Computed values

[DFT-r2SCAN] IrSr3N3 (#176), neutral O at an interstitial site, supercell size: 28 atoms: largest host-atom relaxation distance = 0.220 Å
[DFT-r2SCAN] zinc blende LiBr, neutral Kr at an interstitial site, supercell size: 54 atoms: largest host-atom relaxation distance = 2.025 Å